DFT results

crystal, space group, system, method, remark, result
GaN, -, P_N, DFT-HSE06, this charge state isn't settled, "nearest-neighbour P–Ga distance, charge state +1 2.21 Å; Δr(P) from the lattice site, q = +1 0.07 Å; nearest-neighbour P–Ga distance, charge state 0 2.20 Å; Δr(P) from the lattice site, q = 0 0.04 Å"
GaInZnO₄, "R3m, no. 160", "P_O, lattice site of multiplicity 3 and Wyckoff letter a, bonded to 3 Ga, bond lengths averaging 1.91 Å", DFT-HSE06, -, "nearest-neighbour P–Ga distance, charge state -1 2.17 Å; Δr(P) from the lattice site, q = -1 0.40 Å"